Relaxed structures from a DFT study of these cases:
- an As vacancy with added F near the interface of Al2O3 on cation-terminated In0.5Ga0.5As(001)
- an As vacancy near the interface of Al2O3 on cation-terminated In0.5Ga0.5As(001)

They can include metastable forms and reference structures, such as a clean host or a free molecule. Learned potentials proposed many of the starting structures, and made any amorphous part.

A periodic cell (Al58As47FGa28H2In28O98, charge +2), relaxed in r2SCAN:
262
Lattice="11.849 0 0 0 11.7451 0 0.4268 0.5867 31.418" pbc="T T T"
In 0.478 0.131 0.031
In 6.556 5.633 0
Ga 9.121 3.147 0.092
O 7.893 10.612 0.124
Ga 2.664 3.328 0.21
In 11.464 6.629 0.264
In 6.159 0.089 0.439
Ga 9 9.3 0.83
Ga 2.936 9.202 0.854
As 4.402 4.767 1.506
As 7.67 1.836 1.665
As 10.28 4.74 1.655
As 7.559 7.489 1.73
As 1.701 1.689 1.81
As 1.565 7.515 1.846
As 10.566 10.816 1.875
As 4.449 10.669 2.005
In 0.07 3.241 3.087
In 5.943 3.302 3.059
Ga 9.047 0.398 3.217
Ga 3.142 6.126 3.159
Ga 8.912 6.109 3.223
In 6.036 8.998 3.251
In 0.106 9.178 3.315
Ga 3.037 0.4 3.375
As 1.719 4.667 4.6
As 7.66 10.575 4.62
As 4.484 1.842 4.727
As 10.34 1.88 4.715
As 7.554 4.656 4.685
As 4.361 7.644 4.717
As 10.32 7.618 4.665
As 1.696 10.643 4.804
In 6.068 0.285 6.115
Ga 3.04 3.263 6.124
In 0.123 6.145 6.051
In 6.02 6.19 6.121
Ga 8.989 9.12 6.113
In 11.923 0.412 6.208
Ga 8.949 3.258 6.175
Ga 3.072 9.174 6.17
As 7.618 1.759 7.646
As 4.432 4.679 7.628
As 10.347 4.758 7.602
As 1.645 7.686 7.569
As 7.599 7.676 7.6
As 4.44 10.617 7.639
As 10.336 10.593 7.606
As 1.705 1.885 7.725
Ga 3.332 6.476 8.773
Ga 8.974 6.213 9.037
Ga 3.04 0.303 9.095
Ga 8.987 0.288 9.091
In 6.064 3.256 9.124
In 11.823 3.27 9.143
In 6.029 9.14 9.094
In 11.912 9.136 9.088
As 7.68 4.722 10.55
As 10.345 7.615 10.537
As 1.675 10.575 10.545
As 4.451 1.749 10.556
As 10.341 1.725 10.623
F 0.828 4.688 10.6
As 4.449 7.602 10.589
As 7.648 10.55 10.579
Ga 8.974 3.216 12.042
Ga 8.976 9.044 12.042
Ga 2.991 9.055 11.964
In 11.932 0.226 12.079
In 6.078 0.274 12.058
In 6.102 6.138 12.059
In 11.827 6.101 12.06
Ga 3.321 2.919 12.335
As 4.396 10.486 13.359
As 7.628 1.804 13.517
As 4.456 4.686 13.511
As 1.673 7.553 13.46
As 10.326 10.47 13.513
As 1.613 1.776 13.553
As 10.349 4.595 13.577
As 7.662 7.595 13.582
Ga 3.09 11.968 14.795
Ga 9.003 0.282 14.911
In 6 9.143 14.918
Ga 3.042 6.114 14.966
In 11.823 8.93 15.041
In 5.996 3.178 15.074
Ga 9.026 6.078 15.084
In 11.928 3.234 15.193
As 1.604 10.655 16.201
As 4.503 1.45 16.349
As 7.464 10.775 16.316
As 4.509 7.554 16.378
As 10.381 1.555 16.517
As 7.67 4.552 16.545
As 1.784 4.716 16.524
As 10.394 7.429 16.693
Ga 2.919 9.042 17.424
Ga 8.773 9.123 17.502
Ga 3.084 2.894 17.649
In 6.431 6.447 17.816
In 0.449 0.454 18.045
Ga 8.902 2.804 18.031
O 1.531 8.012 18.149
In 6.102 0.391 18.327
In 0.522 6.197 18.361
O 7.386 8.177 18.38
O 1.624 2.116 18.578
O 7.874 1.49 18.93
O 4.359 3.334 18.932
H 9.673 3.721 19.012
O 2.833 10.032 19.077
O 8.767 10.178 19.111
O 3.378 6.023 19.5
O 4.341 0.708 19.589
Al 1.37 8.999 19.592
O 5.753 10.268 19.662
O 0.751 4.615 19.772
Al 4.59 4.839 19.789
O 6.081 5.835 19.788
Al 7.247 9.305 19.767
O 11.515 9.333 19.82
O 11.688 11.76 19.964
Al 1.171 2.943 20.08
Al 10.212 10.647 20.135
Al 4.059 10.794 20.151
O 11.816 6.949 20.462
Al 4.403 2.245 20.588
Al 8.04 1.472 20.763
O 11.481 2.5 20.81
O 6.301 2.201 20.888
O 2.29 8.32 20.937
Al 3.123 6.813 20.994
O 9.601 0.486 21.114
O 2.629 2.926 21.081
O 7.22 8.212 21.189
Al 0.488 5.505 21.263
Al 11.029 8.337 21.333
O 4.779 4.021 21.369
Al 6.227 6.715 21.366
O 9.61 9.531 21.398
O 8.593 3.097 21.495
Al 11.447 0.855 21.656
O 3.219 10.612 21.789
Al 10.32 3.286 21.944
Al 6.736 3.686 21.91
O 7.369 11.919 21.919
O 2.154 5.659 21.988
O 4.578 6.927 21.978
O 4.334 1.181 22.167
O 10.987 4.906 22.238
O 1.282 0.922 22.385
Al 3.098 4.075 22.439
O 6.955 5.435 22.354
O 9.926 7.387 22.463
Al 8.524 8.549 22.495
O 0.366 9.05 22.511
Al 2.184 9.242 22.465
Al 6.011 1.075 22.623
Al 9.003 11.491 22.817
Al 2.899 12.09 22.826
O 10.886 11.433 23.03
O 11.041 2.297 23.233
O 6.544 2.689 23.356
Al 10.306 6.031 23.496
O 1.632 3.744 23.601
O 2.91 8.094 23.628
O 4.19 4.744 23.693
O 8.58 9.959 23.667
Al 1.083 2.054 23.795
Al 3.835 6.553 23.806
O 7.63 7.683 23.825
Al 11.835 10.218 23.814
O 8.857 1.171 23.95
Al 7.296 5.984 24.044
O 1.826 10.332 24.055
O 8.976 5.17 24.234
O 6.195 0.455 24.382
O 2.829 1.285 24.357
O 11.787 6.359 24.435
Al 7.351 1.779 24.612
Al 1.214 5.105 24.728
O 5.316 6.799 24.728
Al 10.341 1.67 24.895
Al 8.201 8.933 25.096
Al 2.435 8.979 25.093
O 12.12 1.448 25.231
Al 5.067 4.643 25.242
O 6.828 4.774 25.248
O 11.049 9.548 25.233
O 2.664 5.936 25.25
O 6.382 9.537 25.39
O 9.498 7.555 25.546
Al 8.565 4.135 25.705
Al 11.434 7.767 25.701
O 10.265 3.35 25.77
Al 3.72 1.457 25.884
Al 5.425 8.15 25.888
Al 6.1 11.214 25.856
O 4.656 3.019 25.968
O 7.854 2.516 26.081
O 1.276 8.313 26.21
O 3.76 8.75 26.214
O 9.774 0.491 26.266
O 1.064 4.301 26.309
O 4.595 11.797 26.546
O 8.617 9.69 26.696
Al 10.311 10.499 26.695
Al 0.763 1.047 26.842
O 4.564 5.355 26.908
Al 2.649 5.103 27.02
O 11.167 6.568 27.049
O 2.419 1.488 27.124
Al 11.442 3.666 27.081
Al 9.402 6.645 27.052
O 6.596 7.468 27.084
O 12.119 11.172 27.06
O 6.968 12.043 27.206
O 8.76 5.028 27.254
Al 8.484 1.259 27.36
Al 2.625 8.094 27.596
Al 4.889 3.66 27.737
O 11.577 2.074 27.872
O 1.946 6.45 27.984
Al 7.653 8.826 28.035
Al 5.624 6.327 28.127
O 3.132 3.808 28.214
O 10.841 9.449 28.213
Al 5.432 12.102 28.35
Al 12.134 6.207 28.444
O 4.189 7.561 28.413
O 4.941 2.09 28.476
O 6.304 4.606 28.479
O 8.887 7.453 28.468
O 6.085 9.711 28.451
O 8.861 2.649 28.55
Al 12.225 10.42 28.62
Al 8.05 4.206 28.715
O 11.763 4.498 28.681
O 1.974 9.523 28.693
Al 3.107 1.954 28.751
O 9.248 12.031 28.809
O 3.729 11.903 29.149
Al 10.541 1.435 29.211
Al 5.212 8.566 29.433
Al 10.013 8.47 29.458
O 8.453 9.484 29.536
O 6.205 7.113 29.748
O 11.455 7.181 29.683
O 11.754 11.786 29.714
Al 3.038 10.473 29.758
Al 8.082 11.145 29.776
O 6.533 12.028 29.831
O 1.754 2.149 29.93
Al 0.652 3.545 30.007
O 8.35 4.745 30.435
O 10.91 2.686 30.577
O 4.196 9.386 30.592
H 4.17 3.3 30.688
O 1.49 4.669 31.065
O 10.489 8.824 31.182
O 2.152 10.792 31.249

A periodic cell (Al58As47FGa28H2In28O98), relaxed in r2SCAN:
262
Lattice="11.849 0 0 0 11.7451 0 0.4268 0.5867 31.418" pbc="T T T"
In 6.538 5.627 0.028
In 0.484 0.105 0.071
Ga 9.108 3.13 0.104
O 7.888 10.587 0.145
Ga 2.687 3.28 0.268
In 11.432 6.622 0.291
In 6.142 0.053 0.472
Ga 2.925 9.162 0.868
Ga 8.981 9.269 0.873
As 4.395 4.733 1.53
As 7.663 1.806 1.673
As 10.281 4.704 1.67
As 7.551 7.454 1.777
As 1.707 1.632 1.862
As 1.554 7.479 1.861
As 10.569 10.769 1.899
As 4.438 10.614 2.033
In 0.084 3.215 3.13
In 5.926 3.254 3.095
Ga 9.043 0.358 3.238
Ga 3.114 6.073 3.207
Ga 8.915 6.059 3.269
In 6.009 8.946 3.316
In 0.105 9.135 3.369
Ga 3.016 0.301 3.456
As 7.659 10.527 4.636
As 10.349 1.831 4.72
As 1.709 4.633 4.662
As 7.524 4.62 4.705
As 10.34 7.556 4.71
As 4.465 1.785 4.754
As 4.332 7.579 4.763
As 1.707 10.511 4.914
In 6.044 0.214 6.146
Ga 8.995 9.07 6.14
In 11.924 0.351 6.237
Ga 3.071 3.237 6.198
Ga 8.937 3.208 6.163
In 5.984 6.137 6.193
In 0.17 6.155 6.184
Ga 3.016 8.959 6.369
As 7.666 1.665 7.619
As 10.289 4.726 7.582
As 7.589 7.642 7.615
As 10.365 10.51 7.632
As 1.685 1.847 7.739
As 4.446 4.638 7.684
As 4.408 10.552 7.662
As 1.769 7.371 7.881
Ga 8.987 0.196 9.109
Ga 3.065 0.299 9.13
In 6.082 3.138 9.059
In 11.712 3.188 9.102
Ga 8.937 6.165 9.078
In 0.131 9.027 9.078
In 5.985 9.067 9.117
Ga 3.147 5.702 9.537
As 10.29 7.644 10.537
As 1.66 10.567 10.549
As 10.286 1.666 10.63
As 4.43 1.785 10.554
F 0.412 4.653 10.613
As 7.595 4.707 10.556
As 4.445 7.554 10.606
As 7.582 10.537 10.583
Ga 3.124 3.685 11.562
Ga 3.008 9.037 11.939
In 6.027 0.325 12.034
Ga 8.941 3.234 12.009
Ga 8.968 9.1 12.043
In 12.004 0.322 12.109
In 6.104 6.211 12.137
In 11.724 6.155 12.1
As 1.761 2.056 13.261
As 4.362 10.526 13.34
As 7.614 1.814 13.503
As 4.437 4.693 13.459
As 1.649 7.574 13.453
As 10.351 10.529 13.491
As 10.294 4.605 13.596
As 7.699 7.652 13.619
Ga 3.051 0.406 14.622
Ga 9.015 0.319 14.892
Ga 3.069 6.13 14.902
In 5.977 9.193 14.89
In 5.949 3.203 15.001
In 11.999 3.204 15.039
In 11.827 8.98 15.026
Ga 9.013 6.091 15.107
As 1.617 10.764 16.115
As 4.477 1.477 16.305
As 7.476 10.795 16.301
As 4.482 7.61 16.353
As 10.392 1.625 16.474
As 7.614 4.566 16.53
As 1.784 4.73 16.466
As 10.406 7.457 16.688
Ga 2.896 9.128 17.366
Ga 8.771 9.132 17.486
Ga 3.08 2.931 17.611
In 6.391 6.483 17.779
In 0.437 0.499 17.988
Ga 8.888 2.854 17.989
O 1.538 8.057 18.117
In 6.102 0.416 18.264
In 0.548 6.214 18.3
O 7.386 8.185 18.373
O 1.636 2.135 18.568
O 7.875 1.519 18.91
O 4.352 3.353 18.926
H 9.652 3.74 19.007
O 2.817 10.079 19.058
O 8.765 10.183 19.111
O 3.375 6.04 19.498
O 4.367 0.726 19.582
Al 1.381 9.023 19.568
Al 7.238 9.315 19.747
O 5.741 10.263 19.66
O 0.755 4.636 19.752
Al 4.593 4.86 19.772
O 6.077 5.862 19.776
O 11.527 9.354 19.824
O 11.686 11.781 19.927
Al 1.18 2.967 20.056
Al 10.217 10.657 20.111
Al 4.062 10.813 20.126
O 11.834 6.976 20.458
Al 4.41 2.269 20.561
Al 8.05 1.493 20.733
O 11.499 2.515 20.814
O 6.311 2.225 20.885
O 2.306 8.35 20.924
Al 3.125 6.835 20.986
O 9.612 0.505 21.101
O 2.631 2.944 21.075
Al 0.495 5.525 21.237
O 7.229 8.228 21.184
Al 6.23 6.732 21.348
Al 11.044 8.355 21.323
O 4.784 4.044 21.359
O 9.626 9.556 21.4
O 8.605 3.112 21.493
Al 11.464 0.853 21.611
O 3.226 10.639 21.784
Al 10.333 3.297 21.939
Al 6.749 3.705 21.898
O 7.382 11.942 21.906
O 2.158 5.677 21.983
O 4.582 6.943 21.974
O 4.342 1.218 22.158
O 10.997 4.923 22.223
O 6.963 5.455 22.346
O 1.285 0.937 22.375
Al 3.104 4.091 22.425
O 9.935 7.404 22.459
Al 8.533 8.566 22.483
O 0.376 9.061 22.511
Al 2.193 9.265 22.457
Al 6.023 1.102 22.598
Al 9.019 11.503 22.794
Al 2.911 12.126 22.805
O 10.903 11.451 23.012
O 11.047 2.336 23.252
O 6.559 2.709 23.349
Al 10.315 6.04 23.482
O 1.642 3.755 23.6
O 2.915 8.108 23.621
O 4.196 4.757 23.688
O 8.587 9.976 23.66
Al 1.072 2.068 23.784
Al 3.843 6.567 23.795
O 7.644 7.697 23.822
Al 11.841 10.231 23.807
O 8.874 1.173 23.944
Al 7.303 5.999 24.037
O 1.825 10.338 24.061
O 8.984 5.184 24.233
O 2.834 1.293 24.35
O 6.205 0.469 24.367
O 11.787 6.365 24.438
Al 7.367 1.786 24.593
Al 1.219 5.112 24.725
O 5.321 6.819 24.721
Al 10.346 1.686 24.899
Al 8.21 8.948 25.088
Al 2.434 8.984 25.088
O 12.126 1.45 25.229
Al 5.071 4.647 25.236
O 6.831 4.79 25.241
O 2.666 5.947 25.246
O 11.053 9.56 25.229
O 6.387 9.55 25.386
O 9.506 7.568 25.553
Al 8.569 4.147 25.707
Al 11.435 7.771 25.703
O 10.271 3.364 25.786
Al 6.11 11.232 25.845
Al 3.725 1.46 25.878
Al 5.429 8.163 25.887
O 4.66 3.024 25.962
O 7.862 2.523 26.062
O 1.277 8.316 26.209
O 3.759 8.755 26.21
O 9.78 0.502 26.274
O 1.07 4.305 26.308
O 4.603 11.801 26.533
O 8.621 9.704 26.689
Al 10.316 10.508 26.694
Al 0.772 1.048 26.838
O 4.564 5.358 26.9
Al 2.652 5.105 27.02
O 2.427 1.488 27.121
Al 11.454 3.668 27.095
O 11.17 6.567 27.056
Al 9.405 6.654 27.056
O 6.597 7.475 27.082
O 12.126 11.174 27.063
O 6.977 12.05 27.205
O 8.749 5.045 27.255
Al 8.488 1.278 27.368
Al 2.631 8.095 27.593
Al 4.889 3.658 27.735
O 11.582 2.067 27.871
O 1.948 6.453 27.982
Al 7.652 8.843 28.029
Al 5.626 6.331 28.126
O 3.137 3.808 28.212
O 10.845 9.45 28.211
O 4.193 7.559 28.408
O 6.073 9.712 28.441
Al 5.445 12.094 28.357
O 4.945 2.084 28.466
O 8.823 2.667 28.534
O 6.294 4.613 28.476
Al 12.138 6.209 28.456
O 8.886 7.466 28.466
Al 0.389 10.41 28.619
Al 8.039 4.22 28.722
O 11.787 4.494 28.695
O 1.986 9.521 28.688
Al 3.112 1.947 28.758
O 9.26 12.052 28.828
O 3.739 11.893 29.146
Al 10.591 1.403 29.231
Al 5.216 8.562 29.435
Al 10.008 8.476 29.462
O 8.455 9.505 29.516
O 11.461 7.189 29.689
O 11.775 11.764 29.724
O 6.208 7.11 29.751
Al 3.048 10.466 29.768
Al 8.099 11.161 29.8
O 6.54 12.023 29.842
O 1.747 2.119 29.919
Al 0.666 3.527 30.03
O 8.345 4.745 30.441
O 10.912 2.671 30.572
O 4.2 9.372 30.594
H 4.152 3.213 30.716
O 1.518 4.621 31.097
O 10.454 8.805 31.19
O 2.156 10.769 31.252

A periodic cell (Al58As47FGa28H2In28O98, charge +1, net moment 1 μB), relaxed in r2SCAN:
262
Lattice="11.849 0 0 0 11.7451 0 0.4268 0.5867 31.418" pbc="T T T"
In 0.477 0.127 0.046
In 6.548 5.635 0.01
Ga 9.113 3.143 0.095
O 7.889 10.608 0.128
Ga 2.667 3.325 0.224
In 11.453 6.627 0.271
In 6.153 0.084 0.448
Ga 8.993 9.295 0.84
Ga 2.932 9.197 0.861
As 4.396 4.763 1.51
As 7.664 1.832 1.667
As 10.274 4.734 1.658
As 7.552 7.486 1.739
As 1.698 1.687 1.819
As 1.56 7.51 1.847
As 10.562 10.807 1.88
As 4.444 10.663 2.012
In 0.064 3.238 3.102
In 5.934 3.296 3.07
Ga 9.044 0.391 3.225
Ga 3.133 6.12 3.171
Ga 8.905 6.103 3.234
In 6.03 8.993 3.27
In 0.102 9.169 3.327
Ga 3.033 0.392 3.39
As 1.71 4.665 4.61
As 7.658 10.57 4.627
As 4.479 1.836 4.736
As 10.335 1.872 4.719
As 7.541 4.653 4.687
As 4.355 7.632 4.726
As 10.316 7.611 4.672
As 1.694 10.63 4.812
In 6.065 0.277 6.134
Ga 3.035 3.262 6.14
In 0.111 6.138 6.077
In 6.012 6.181 6.145
Ga 8.985 9.113 6.127
In 11.92 0.403 6.219
Ga 8.936 3.25 6.176
Ga 3.064 9.156 6.19
As 4.43 4.669 7.643
As 10.325 4.74 7.598
As 1.638 7.673 7.591
As 7.598 7.669 7.611
As 4.437 10.601 7.643
As 10.336 10.584 7.614
As 7.618 1.754 7.652
As 1.706 1.87 7.72
Ga 3.313 6.447 8.815
Ga 3.076 0.319 9.114
Ga 8.987 0.281 9.105
In 11.823 3.26 9.131
Ga 8.966 6.196 9.058
In 6.029 9.134 9.111
In 11.912 9.135 9.114
In 6.035 3.209 9.15
F 0.742 4.835 10.424
As 10.339 7.61 10.549
As 1.673 10.594 10.549
As 10.347 1.722 10.627
As 4.418 1.762 10.597
As 7.648 4.717 10.555
As 4.45 7.599 10.601
As 7.64 10.556 10.592
In 6.053 0.302 12.049
Ga 2.997 3.245 12.007
Ga 8.971 3.224 12.034
Ga 8.973 9.044 12.042
Ga 2.987 9.064 11.963
In 11.955 0.26 12.12
In 6.069 6.114 12.107
In 11.851 6.105 12.052
As 4.402 10.486 13.359
As 1.676 1.809 13.521
As 7.63 1.803 13.513
As 4.423 4.637 13.498
As 1.682 7.561 13.468
As 10.329 10.472 13.506
As 10.365 4.593 13.566
As 7.668 7.588 13.579
Ga 3.089 11.989 14.768
Ga 9.007 0.282 14.904
Ga 3.079 6.101 14.94
In 6 9.132 14.91
In 5.98 3.186 15.042
In 11.83 8.939 15.035
In 11.955 3.192 15.146
Ga 9.034 6.065 15.076
As 1.615 10.662 16.196
As 4.505 1.454 16.342
As 7.467 10.767 16.308
As 4.51 7.553 16.381
As 10.381 1.561 16.512
As 7.67 4.538 16.537
As 1.784 4.711 16.497
As 10.397 7.429 16.682
Ga 2.917 9.041 17.417
Ga 8.773 9.116 17.494
Ga 3.08 2.9 17.633
In 6.436 6.439 17.801
In 0.447 0.456 18.028
Ga 8.899 2.808 18.019
O 1.537 8.001 18.152
In 6.096 0.392 18.301
In 0.52 6.185 18.328
O 7.392 8.166 18.381
O 1.628 2.113 18.577
O 7.868 1.489 18.928
O 4.352 3.331 18.935
H 9.669 3.702 19.024
O 2.829 10.027 19.082
O 8.767 10.169 19.112
O 3.381 6.022 19.503
O 4.345 0.703 19.597
Al 1.369 8.989 19.588
O 5.749 10.257 19.663
O 0.751 4.616 19.765
Al 4.593 4.838 19.782
O 6.084 5.832 19.786
Al 7.243 9.299 19.757
O 11.516 9.332 19.824
O 11.687 11.758 19.958
Al 1.174 2.945 20.07
Al 10.212 10.643 20.127
Al 4.059 10.789 20.145
O 11.818 6.953 20.465
Al 4.4 2.245 20.579
Al 8.04 1.473 20.753
O 11.488 2.498 20.814
O 6.3 2.202 20.893
O 2.291 8.321 20.942
Al 3.124 6.814 20.992
O 9.603 0.488 21.112
O 2.626 2.926 21.083
O 7.222 8.211 21.188
Al 0.491 5.507 21.252
Al 11.031 8.337 21.332
O 4.779 4.024 21.368
Al 6.227 6.715 21.358
O 9.615 9.537 21.404
O 8.594 3.096 21.496
Al 11.452 0.846 21.638
O 3.221 10.615 21.795
Al 10.323 3.284 21.941
Al 6.737 3.688 21.905
O 7.371 11.923 21.919
O 2.155 5.66 21.989
O 4.579 6.93 21.98
O 4.333 1.194 22.17
O 10.99 4.905 22.232
O 1.279 0.921 22.385
Al 3.099 4.075 22.434
O 6.958 5.438 22.352
O 9.924 7.388 22.465
Al 8.523 8.552 22.493
O 0.365 9.05 22.515
Al 2.184 9.246 22.466
Al 6.012 1.084 22.613
Al 9.006 11.491 22.809
Al 2.901 12.1 22.82
O 10.888 11.438 23.029
O 11.04 2.31 23.243
O 6.548 2.695 23.356
Al 10.31 6.027 23.487
O 1.634 3.744 23.603
O 2.908 8.096 23.631
O 4.189 4.747 23.693
O 8.578 9.961 23.667
Al 1.074 2.056 23.791
Al 3.834 6.555 23.799
O 7.629 7.685 23.827
Al 11.833 10.22 23.814
O 8.86 1.168 23.95
Al 7.304 5.984 24.04
O 1.82 10.33 24.062
O 8.979 5.171 24.235
O 6.195 0.459 24.378
O 2.827 1.284 24.357
O 11.783 6.358 24.437
Al 7.354 1.779 24.605
Al 1.213 5.103 24.727
O 5.307 6.801 24.733
Al 10.34 1.673 24.895
Al 8.198 8.935 25.094
Al 2.43 8.978 25.095
O 12.118 1.447 25.233
Al 5.066 4.654 25.241
O 6.828 4.782 25.248
O 11.046 9.55 25.235
O 2.661 5.935 25.251
O 6.377 9.54 25.391
O 9.495 7.559 25.551
Al 8.563 4.137 25.707
Al 11.429 7.766 25.702
O 10.262 3.351 25.778
Al 3.72 1.461 25.881
Al 5.42 8.152 25.889
Al 6.1 11.22 25.853
O 4.653 3.026 25.967
O 7.852 2.517 26.075
O 1.271 8.311 26.213
O 3.754 8.752 26.218
O 9.773 0.493 26.271
O 1.06 4.301 26.31
O 4.596 11.802 26.544
O 8.613 9.694 26.695
Al 10.308 10.501 26.695
Al 0.764 1.046 26.841
O 4.559 5.359 26.91
Al 2.645 5.104 27.019
O 2.418 1.489 27.123
Al 11.441 3.664 27.086
Al 9.398 6.647 27.055
O 11.163 6.566 27.052
O 6.59 7.471 27.086
O 12.119 11.172 27.062
O 6.968 12.045 27.208
O 8.752 5.033 27.255
Al 8.482 1.267 27.363
Al 2.622 8.094 27.598
Al 4.884 3.662 27.736
O 11.576 2.07 27.873
O 1.942 6.45 27.985
Al 7.648 8.831 28.034
Al 5.619 6.33 28.13
O 3.128 3.809 28.212
O 10.837 9.45 28.213
Al 12.131 6.207 28.448
O 4.184 7.561 28.418
O 6.077 9.712 28.45
Al 5.432 12.102 28.351
O 4.938 2.091 28.474
O 8.841 2.655 28.546
O 6.296 4.61 28.48
O 8.882 7.457 28.469
Al 12.225 10.417 28.621
Al 8.041 4.211 28.718
O 11.763 4.496 28.685
O 1.973 9.522 28.695
Al 3.104 1.954 28.753
O 9.249 12.038 28.816
O 3.727 11.902 29.147
Al 10.557 1.422 29.22
Al 5.209 8.567 29.436
Al 10.007 8.472 29.46
O 8.449 9.491 29.53
O 11.452 7.183 29.684
O 11.759 11.779 29.719
O 6.202 7.114 29.75
Al 3.037 10.474 29.762
Al 8.083 11.151 29.782
O 6.531 12.028 29.834
O 1.747 2.142 29.926
Al 0.651 3.541 30.013
O 8.345 4.748 30.436
O 10.907 2.682 30.575
O 4.194 9.386 30.595
H 4.16 3.285 30.691
O 1.493 4.663 31.066
O 10.478 8.822 31.182
O 2.151 10.79 31.25
